Q: What does PET-OMAD-S (machine-learned potential) give for triclinic In4B2As5P (space group P1)?
A: The polycrystalline shear modulus in the Voigt-Reuss-Hill approximation is 36.68 GPa, the VRH Young's modulus is 93.88 GPa, the highest Γ-point phonon frequency of the simulation cell is 666.0 cm^-1 and the formation energy referenced to the Imm2 phases of In2BAs3 and In2BP3 is -5.797 meV atom⁻¹.